Simulation summary

formula & system & theory & remark & result \\
\hline
amorphous InGaZnO$_{4}$ with a low mass density of 4.75 g cm⁻³ & Zn atom (bonded to 4 O at 1.91 to 2.08 Å), defect-free, quenched sample 6 & HSE06 on r2SCAN geometries & such values missed their lab check; a learned potential made the glass & ⁶⁷Zn quadrupole coupling constant (C_Q) -19.8 MHz \\
amorphous In-Ga-Zn oxide (In:Ga:Zn = 2:1:2) & Zn atom (bonded to 4 O; 3.90 Å from the defect) at an O vacancy (charge 0; the missing O was bonded to 3 In and 1 Ga; nearest metals Ga at 1.6 Å, In at 1.9 Å, In at 2.4 Å, In at 2.4 Å and Ga at 3.5 Å) & DFT (r2SCAN) & such values missed their lab check; a learned potential made the glass & ⁶⁷Zn quadrupole coupling constant (C_Q) -27.6 MHz; asymmetry parameter of the nuclear quadrupole interaction 0.54 \\
non-crystalline In–Ga–Zn oxide with [In]:[Ga]:[Zn] = 1:1:2 & Zn atom (bonded to 4 O; 3.35 Å from the defect) at interstitial H (charge +1; as a hydroxyl; nearest metals Zn at 2.5 Å, Zn at 2.6 Å, In at 2.8 Å, Zn at 2.8 Å and Zn at 2.9 Å) & HSE06 on r2SCAN geometries & such values missed their lab check; a learned potential made the glass & ⁶⁷Zn quadrupole coupling constant (C_Q) 26.4 MHz \\